First-principles data

| compound | system | theory | remark | transition level above valence band of orthorhombic Hf0.5Zr0.5O2 (+3/+2) [eV] |
|---|---|---|---|---|
| (V_O + H) near the interface of amorphous SiO₂ with overlying orthorhombic Hf₀.₅Zr₀.₅O₂(100) | 1.8 Å into the orthorhombic Hf0.5Zr0.5O2 from interface 1 | HISS | one site in one model; a metastable level in HSE06; the passivant doesn't stay bonded at the defect; a nearby site is lower; a lower state of another sort isn't counted; includes a wider rearrangement of the stack; its depth differs with its charge; the same calculation in HSE06 missed its lab check | 4.83 |